gaseous AsHEt (name: ethylhydridoarsenic) was studied in ωB97X-D3(BJ), where its Hirshfeld charge on the As atom equals 0.08 e, its Hirshfeld charge on the lone H on the central As equals -0.03 e, its Hirshfeld charge on the ethyl ligand equals -0.05 e, its Hirshfeld spin population on the As atom equals 0.89, its Hirshfeld spin population on the lone H on the central As equals 0.03 and its Hirshfeld spin population on the ethyl ligand equals 0.08.
Within GGA-PBEsol, polar orthorhombic (Pca21) HfO2 ((001) film at +3% biaxial strain, single domain, axis 1 the long one and 3 along the polarization as counted from fluorite) (remark: not checked against measurements) is found to have an elastic constant C44 of 83 GPa, an elastic constant C55 of 56 GPa and an elastic constant C66 of 95 GPa.
Ba-substituted polar orthorhombic Hf0.5Zr0.5O2 with Ba on 3.12% of cation sites and 1.56% of the O sites vacant to compensate it ((111) film with εxx = εyy = +3% in the film plane, one quasirandom Zr16Hf15BaO63 supercell, monodomain, index 1 for the long axis, index 3 for the polarization direction relative to fluorite) was studied in GGA-PBEsol (remark: not checked against measurements), where its piezoelectric constant e31 equals -3.39 C/m², its piezoelectric constant e32 equals -2.31 C/m², its piezoelectric constant e15 equals -0.64 C/m² and its piezoelectric constant e24 equals 0.57 C/m².
gaseous BH3(OH2) (name: aquatrihydridoboron) was studied in B2GP-PLYP-D3(BJ)//ωB97X-D3(BJ) (remark: not checked against measurements), where its vertical ionization energy equals 11.12 eV and its adiabatic ionization energy equals 9.44 eV.
Within DFT-LDA, rutile-phase TiO2 containing 2 La in place of Ti and 1 vacant O site per 8 formula units (film orientation: (110), biaxial strain: 0%, space group: P1, configuration: lowest in energy found) (remark: not checked against measurements; the rutile cell is partly reconstructed; for one orientation of the dopants) is found to have a calculated band gap of 2.65 eV.
Within HSE06 (partly with r2SCAN force constants) + T-matrix and Boltzmann transport, a niobium dopant on a gallium site in wurtzite gallium(III) nitride (space group P63mc) (defect charge +2, conc. 1E20 cm-3, temp. 300 K, relaxation-time approx., w/o free-carrier scattering) (remark: the same calculation in r2SCAN missed its lab check on dopants that give free carriers; the defect's scattering is probably a little low; from a small supercell, whose images affect the defect strongly) is found to have a phonon frequency (below which 50% of the heat is carried) of 2.4 THz and a phonon mean free path (below which 50% of the heat is carried) of 750 nm.
Within r2SCAN+rVV10, the etch step *Ti + *OH + HF(g) → *Ti-F + H2O(g) (HF turning OH into H2O; once the site has reacted with 1 HF) on bare anatase TiO2(101) (1.16 nm² cell) (remark: not checked against measurements; the barrier may be largely the molecule's release from another site) is found to have an activation barrier (from the adsorbed state) of 0.38 eV, a transition-state energy (relative to the separated reactants) of -0.46 eV and a reverse barrier (from the adsorbed products) of 0.55 eV.
the reaction Ru(Me-amd)2* → Ru(CH3NC(CH3)NCH2)(Me-amd)* + H* on Ru(0001) (Me-amd: N,N'-dimethylacetamidinate) was studied in optB88-vdW//rev-vdW-DF2 (remark: this method puts whole depositions too far uphill), where its reaction energy (each species adsorbed separately) equals -0.33 eV.
Within PBEsol + transition-state theory with r2SCAN vibrations, nickel monosilicide (space group Pnma) (no deviation from stoichiometry) (remark: the same calculation in r2SCAN missed its lab check on diffusion in compounds; a lower path may exist) is found to have a Arrhenius activation energy at 300 °C of the net-transport (not tracer) diffusivity of whole formula units (along b) of 3.30 eV, a log10 of the net-transport (not tracer) diffusivity of whole formula units in cm²/s at 100 °C (along b) of -43.7, a log10 of the net-transport (not tracer) diffusivity of whole formula units in cm²/s at 300 °C (along b) of -28.2 and a log10 of the net-transport (not tracer) diffusivity of whole formula units in cm²/s at 400 °C (along b) of -23.8.
Within r2SCAN-D4//ωB97X-D3(BJ), the vapor-phase elimination of atomic Cl from ZrF2Cl to give ZrF2 (remark: not checked against measurements; a ground state's spin is unsure) is found to have a bond dissociation energy at 0 K of 5.38 eV.
Within r²SCAN, an In atom (bonded to 6 O; 3.97 Å from the defect) at an O vacancy holding one H (charge +1; as H on metal; the missing O was bonded to 2 In and 1 Ga; nearest metals In at 1.8 Å, In at 2.0 Å, Ga at 2.8 Å, In at 3.6 Å and Ga at 3.7 Å) in a-In-Ga-O (cation ratio In:Ga = 1:1) (remark: not checked against measurements; a learned potential made the glass; includes a lasting rearrangement of the glass; without the cell's charged background, about 0.2 eV higher per unit of positive charge; with the core hole its sign may differ) is found to have an initial-state In 1s binding-energy shift (relative to its element's mean in the defect-free film) of -0.05 eV and an initial-state In 1s binding-energy shift (relative to the same atom without the defect) of -0.61 eV.
Within B2GP-PLYP-D3(BJ)//ωB97X-D3(BJ), dissociative electron capture by gaseous BH3(PH3) to give BH2(PH3) + H⁻ (remark: not checked against measurements) is found to have a thermochemical threshold energy at 0 K of 3.33 eV.
The reaction ZrCl3* + F* → ZrFCl3(g) at the added Zr atom (originally bonded to 6 F) on β-ZrF4(100) with one extra ZrF4 unit (surface area of 1.54 nm² per cell) was studied in r2SCAN+rVV10 (remark: not checked against measurements), where its desorption energy of the etch product equals 1.78 eV.
Within ωB97X-D3(BJ), gaseous GeHI⁻ (doublet, anion of: iodogermylene) is found to have a Hirshfeld charge on the Ge atom of -0.38 e, a Hirshfeld charge on the H atom of -0.17 e, a Hirshfeld charge on the I atom of -0.45 e, a Hirshfeld spin population on the Ge atom of 0.88, a Hirshfeld spin population on the H atom of 0.03 and a Hirshfeld spin population on the I atom of 0.08.
Mo6CdSe8 (space group R-3) (geometry optimized at the r²SCAN level) was studied in r2SCAN + Boltzmann transport with a constant relaxation time (remark: this method missed its lab check on Hall coefficients for a constant mean free path), where its ordinary weak-field Hall coefficient at 295 K (negative if electron-like) (field along a) equals 9.98 ×10⁻¹⁰ m³/C, its ordinary weak-field Hall coefficient at 295 K (negative if electron-like) (field along c) equals 19.6 ×10⁻¹⁰ m³/C and its ordinary weak-field Hall coefficient at 295 K (negative if electron-like) (averaged over directions) equals 13.2 ×10⁻¹⁰ m³/C.
the isolated neutral W–Os diatomic system (lowest-lying state found, measured from the free-atom dissociation limit) was studied in scalar-relativistic ωB97M-V (remark: not checked against measurements), where its interaction energy (1 Å apart) equals 275.8 eV.